Calculated properties

compound; symmetry; functional; K_0 [GPa]
Al2Si2S5O; Cm, monoclinic; GGA-PBEsol; 80
Mg2Rh3In; Cmmm, orthorhombic; PET-OMat-S (machine-learned potential); 126